DFT results

- amorphous InGaZnO4 (cooled at 270 K/ps), Zn atom (with a share of the trapped electrons; neighbours O at 1.97, 2.26, 2.29 and 2.47 Å; nearest metal In at 2.60 Å; 1.82 Å from the defect) at an O vacancy (charge 0; the missing O was bonded to 2 In, 1 Ga and 1 Zn; nearest metals Zn at 1.8 Å, In at 1.9 Å, In at 2.7 Å, Ga at 3.3 Å and Ga at 3.5 Å): r2SCAN meta-GGA (remark: a learned potential made the glass; includes a lasting rearrangement of the glass) gain of s electrons in the atom's sphere (relative to the same atom without the defect) 0.10